Simulation summary

## Ba$_{2}$Sn (001) (No. 62)
r²SCAN+rVV10 results
ionization energy: 2.3 eV

## iron(II) oxide (No. 71)
PBEsol+DMFT at 600 K with no U on the anions results
photon energy at which an insulator's absorption reaches 5 per μm by DMFT: 3.3 eV
absorption coefficient at 633 nm by DMFT: 0.2 per μm
reflectance at 633 nm by DMFT: 13 %
gap of the paramagnet in DMFT's optics: 1.0 eV
solar absorptance of an insulator's 200 nm film by DMFT: 9 %